With PBE, we obtain for BFe2Ir3 (P4_332) a lattice constant a of 6.733 Å.